1. MnP-type NiSi in No. 62, (100) slab, thickness t = 10.4 Å: PBEsol (remark: doubtful: it includes the strain energy of another functional's geometry) γ_surf 2.42 J m-2
2. L12 Au3Ag in Pm-3m, (111) surface, 7.0 Å film: PET-OMAD-S (machine-learned potential) γ_surf 0.99 J m-2
3. tetragonal SrFe2As2 in No. 139, (101) slab, thickness t = 3.8 Å: r²SCAN (remark: doubtful: it includes the strain energy of another functional's geometry) γ_surf 1.23 J m-2
4. orthorhombic Sr2AuC in No. 63, (001) slab, thickness t = 5.0 Å: PBE γ_surf 0.63 J m-2